Calculated properties

| Crystal | Symmetry | Method | Energy above the convex hull [meV atom⁻¹] | ρ [g/cc] |
|---|---|---|---|---|
| monoclinic Rb4Fe3F12 | C2/m | r2SCAN+U | 2 | 4.28 |